DFT results

With r2SCAN+rVV10, we obtain for orthorhombic K2AsH (Cmcm) a rms displacement at 298 K (H, a) of 0.275 Å, a rms displacement at 298 K (H, b) of 0.178 Å and a rms displacement at 298 K (H, c) of 0.272 Å. Calculations on trigonal AgZnF6 (P-31c) with r2SCAN yield a rms displacement at 298 K (Ag, c) of 0.076 Å, a rms displacement at 298 K (Ag, perpendicular to c) of 0.085 Å, a rms displacement at 298 K (Zn, c) of 0.087 Å, a rms displacement at 298 K (Zn, perpendicular to c) of 0.095 Å, a rms displacement at 298 K (F, c) of 0.121 Å and a rms displacement at 298 K (F, perpendicular to c) of 0.118 Å. With r2SCAN, we obtain for tetragonal B2CS (I-42d) a rms displacement at 298 K (B, c) of 0.056 Å, a rms displacement at 298 K (B, perpendicular to c) of 0.057 Å, a rms displacement at 298 K (C, c) of 0.052 Å, a rms displacement at 298 K (C, perpendicular to c) of 0.052 Å, a rms displacement at 298 K (S, c) of 0.047 Å and a rms displacement at 298 K (S, perpendicular to c) of 0.048 Å. With r2SCAN+rVV10, we obtain for AgHg2AlTe4 (I-42m) a rms displacement at 298 K (Ag, c) of 0.181 Å, a rms displacement at 298 K (Ag, perpendicular to c) of 0.186 Å, a rms displacement at 298 K (Hg, c) of 0.195 Å, a rms displacement at 298 K (Hg, perpendicular to c) of 0.191 Å, a rms displacement at 298 K (Al, c) of 0.122 Å and a rms displacement at 298 K (Al, perpendicular to c) of 0.129 Å. Calculations on Sr2LuRuO6 double perovskite with r2SCAN yield a rms displacement at 298 K (Ru, a) of 0.052 Å, a rms displacement at 298 K (Ru, b) of 0.052 Å, a rms displacement at 298 K (Ru, c) of 0.053 Å, a rms displacement at 298 K (O, a) of 0.086 Å, a rms displacement at 298 K (O, b) of 0.090 Å and a rms displacement at 298 K (O, c) of 0.088 Å. With r2SCAN, we obtain for rhombohedral K2Ge(IO3)6 (R-3) a rms displacement at 298 K (O, c) of 0.122 Å and a rms displacement at 298 K (O, perpendicular to c) of 0.121 Å. With r2SCAN, we obtain for monoclinic Pb2UTeO8 (P21/c) a rms displacement at 298 K (Pb, a) of 0.102 Å, a rms displacement at 298 K (Pb, b) of 0.097 Å, a rms displacement at 298 K (Pb, c) of 0.097 Å, a rms displacement at 298 K (U, a) of 0.073 Å, a rms displacement at 298 K (U, b) of 0.062 Å and a rms displacement at 298 K (U, c) of 0.061 Å. Calculations on orthorhombic Ca4MgSi2N6 (Fddd) with r2SCAN yield a rms displacement at 298 K (Ca, a) of 0.105 Å, a rms displacement at 298 K (Ca, b) of 0.076 Å, a rms displacement at 298 K (Ca, c) of 0.091 Å, a rms displacement at 298 K (Mg, a) of 0.067 Å, a rms displacement at 298 K (Mg, b) of 0.117 Å and a rms displacement at 298 K (Mg, c) of 0.075 Å. Calculations on rhombohedral Li2TaNbO6 (R3) with r2SCAN yield a rms displacement at 298 K (O, c) of 0.080 Å and a rms displacement at 298 K (O, perpendicular to c) of 0.077 Å. Calculations on rhombohedral NiFe2(PO4)3 (R-3c) with r2SCAN+U yield a rms displacement at 298 K (Ni, c) of 0.069 Å, a rms displacement at 298 K (Ni, perpendicular to c) of 0.086 Å, a rms displacement at 298 K (Fe, c) of 0.067 Å, a rms displacement at 298 K (Fe, perpendicular to c) of 0.075 Å, a rms displacement at 298 K (P, c) of 0.078 Å and a rms displacement at 298 K (P, perpendicular to c) of 0.066 Å. With r2SCAN, we obtain for monoclinic BiP3O9 (bismuth metaphosphate) (P21/c) a rms displacement at 298 K (Bi, a) of 0.085 Å, a rms displacement at 298 K (Bi, b) of 0.089 Å, a rms displacement at 298 K (Bi, c) of 0.081 Å, a rms displacement at 298 K (P, a) of 0.093 Å, a rms displacement at 298 K (P, b) of 0.083 Å and a rms displacement at 298 K (P, c) of 0.082 Å. With r2SCAN, we obtain for LaSiBO5 stillwellite (P31) a rms displacement at 298 K (O, c) of 0.079 Å and a rms displacement at 298 K (O, perpendicular to c) of 0.087 Å. With r2SCAN, we obtain for SrPdIn (Pnma) a rms displacement at 298 K (In, a) of 0.107 Å, a rms displacement at 298 K (In, b) of 0.105 Å and a rms displacement at 298 K (In, c) of 0.100 Å. With r2SCAN+U, we obtain for orthorhombic LaTiO3 (Pnma) a rms displacement at 298 K (O, a) of 0.089 Å, a rms displacement at 298 K (O, b) of 0.086 Å and a rms displacement at 298 K (O, c) of 0.082 Å. Calculations on MgZn2-type Cu2Cd with r2SCAN yield a rms displacement at 298 K (Cu, c) of 0.095 Å, a rms displacement at 298 K (Cu, perpendicular to c) of 0.097 Å, a rms displacement at 298 K (Cd, c) of 0.094 Å and a rms displacement at 298 K (Cd, perpendicular to c) of 0.101 Å. With r2SCAN, we obtain for CaIn2F8 (C2/m) a rms displacement at 298 K (F, a) of 0.126 Å, a rms displacement at 298 K (F, b) of 0.139 Å and a rms displacement at 298 K (F, c) of 0.137 Å.